DFT results

With r2SCAN+U, we obtain for Cu3Mn2F12·12H2O in P-1 an effective density of valence states at 300 K of 2.6e+20 per cm³, a distance to the next valence band of its spin of 0.00 eV and a distance to the valence top of the other spin of 0.78 eV.